Mg3CdTe4 (P-43m), interstitial As, an ordered alloy | hybrid DFT (HSE06) (remark: the guest may have taken a host atom's site) | distance between As and its nearest neighbor Te in the +3 charge state: 2.71 Å